| crystal | system | functional | reacting Ir-O bond length in reactant 1 [Å] | Mayer bond index for the Ir-O bond that reacts in the first reactant | q_Hirshfeld(Ir) in the first reactant [e] | length of the titanium–chlorine bond that reacts in the second reactant [Å] | Mayer's bond order for the reacting titanium-chlorine bond in the second-listed reactant | net atomic charge of Ti in the second reactant from Hirshfeld analysis [e] |
|---|---|---|---|---|---|---|---|---|
| gas-phase ligand exchange Ir(acac)(cod) + TiCl4 → Ir(cod)Cl + Ti(acac)Cl3 | acac: acetylacetonate, cod: 1,5-cyclooctadiene | ωB97X-D3(BJ) | 2.06 | 0.87 | 0.20 | 2.16 | 1.20 | 0.42 |